DFT results

Formula	Space group	Theory	Electron effective mass [m_e]
S6SiSn3	R3	AK13	1.15
BSb	P42/mnm	LDA	0.35
BiCaO4Sb	Cm	mBEEF	0.71
LiNbO3-type MgO3Ti	R3c	PBEsol	1.81